We ran rMS-RPBEl on a neutral H interstitial in VRh6Al (space group P4/mmm) (32-atom cell, from the pure elements) (remark: doubtful: it includes the strain energy of another functional's geometry) and found that its defect formation enthalpy ΔHf is 0.20 eV.
We ran r²SCAN on a substitutional zirconium impurity at the titanium site in Mg1 N1 Ti3 (space group R-3m, No. 166) (substituted fraction x = 1/21) and found that its a is 5.949 Å, its unit-cell edge length c is 7.266 Å, its mean dopant–neighbour distance over the 2 closest atoms is 2.241 Å and its volumetric strain based on volume per atom is 1.273 %.
When Ga1 Ni2 Ta1(110) surface (space group Fm-3m, No. 225) (t_film = 4.2 Å) is calculated with SevenNet-l3i5 (machine-learned potential), the specific surface energy is 1.33 J/m².
When a substitutional arsenic impurity at the silicon site in Pd1 Si1 Zr1 (space group Pnma, No. 62) (substituted fraction x = 1/8) is calculated with r²SCAN+SOC, the substitution energy is -0.12 eV.
When plutonium dodecaboride(001) surface (space group Fm-3m, No. 225) (t_film = 3.7 Å) is calculated with GGA-PBEsol, the average nearest-neighbour interatomic distance is 1.747 Å, the separation of the film's two opposite outermost atomic planes is 2.426 Å and the shortest nearest-neighbor distance is 1.648 Å.
When ordered CdSe0.25Te0.75 (space group Cm, No. 8) is calculated with TPSSh, the calculated energy band gap is 1.18 eV.
When scandium monosulfide(10-10) surface (space group P6_3/mmc, No. 194) (t_film = 12.3 Å) is calculated with SCAN+rVV10, the vacuum work function is 3.68 eV.
When a substitutional scandium impurity at the iron site in Heusler FeCo2Ga (substituted fraction x = 1/8) is calculated with GGA-PBEsol, the substitution energy is -0.64 eV.
When a substitutional tin impurity at the gallium site (site 1 of 2) in barium gallate (space group Cc, No. 9) (substituted fraction x = 1/8) is calculated with DD-r²SCANH, the calculated electronic gap between occupied and empty levels is 2.809 eV, the total spin moment ms of the cell is 1 μB and the maximum spin magnetic moment on a single atom is 0.169 μB.
When a substitutional niobium impurity at the scandium site in Pt2 Sc1 Y1 (space group Fm-3m, No. 225) (substituted fraction x = 1/8) is calculated with PBEsol+DMFT, the largest persistent d-electron local moment in the paramagnet is 0.179 μB and the maximum equal-time d-shell moment is 1.750 μB.
We ran GGA-PBEsol on As1 N1 V2 (space group P6_3/mmc, No. 194) and found that its single-crystal elastic constant C33 is 368.9 GPa, its single-crystal elastic constant C44 is 124.6 GPa, its Poisson's ratio from the Hill-averaged bulk and shear moduli is 0.299, its aggregate compressional wave velocity VP is 7.212 km/s, its isotropic aggregate VS is 3.861 km/s and its elastic-constant Debye temperature TD is 571.1 K.
We ran r²SCAN on As1 Au1 O3(100) surface (space group C2/m, No. 12) (t_film = 9.7 Å) and found that its specific surface energy is 0.63 J/m².